First-principles data

At the r2SCAN+D3(BJ) level, TiTeHBr (R3m) shows a calculated minimum direct band gap of 1.544 eV.
At the r²SCAN level, Ca2H2O2ClBr (P3m1) shows a crystal density of 2.872 g/cc, an average nearest-neighbor distance of 1.752 Å, a cell length a of 3.898 Å, a c-axis length of 10.09 Å and an average distance from the Ca site to its 3 nearest neighbors of 2.338 Å.
At the PBEsol+DMFT level, MnSr2O3 (Immm) shows a largest local d moment surviving at long times in the paramagnet of 4.611 μB and an instantaneous d-shell moment (maximum over sites) of 4.652 μB.
According to HISS, ZnPt7 (Fm-3m) has a volume of 14.8 Å^3/atom.
At the HSE06 level, YHf2B6 (P6/mmm) shows a mean density of states in a window of roughly ±0.2 eV centred on EF of 0.137 states/eV per atom.
According to HSE06, Al2Ni3Ca (P6/mmm) (at a pressure of 4 GPa) (remark: doubtful) has a mean density of states in a window of roughly ±0.2 eV centred on EF of 0.228 states/eV per atom.
According to LDA, Cu2GaAsSe4 (I-42m) has a formation enthalpy of -0.19 eV atom⁻¹.
According to GGA-PBEsol, Al2AgLiSe3Te (P1) has a volume of 24.8 Å^3/atom.
According to GGA-PBEsol, TaTiNb4Si4 (P4/m) has an incompressibility of 202 GPa.
At the HSE06 level, LuH2O2Cl (P21/m) shows a calculated energy gap of 6.41 eV.
At the PBEsol+U level, InCrLi2O4 (C2/m) shows a calculated energy gap of 2.55 eV.
According to GGA-PBEsol, Ga2MgGeN4 (I-42m) has a formation enthalpy of -0.61 eV atom⁻¹.
According to GGA-PBEsol, AlGaIn2As4 (R3m) has a volume of 25.4 Å^3/atom.
At the optB88-vdW level, KAuSeS (Pmc21) shows a volume of 26.0 Å^3/atom.
According to GGA-PBEsol, LuBa2AsO6 (Fm-3m) has an incompressibility of 156 GPa.
According to r²SCAN, Na2ZnSiSe2S2 (C2) (remark: without LO-TO splitting) has a highest optical phonon frequency at Γ of 518 cm^-1.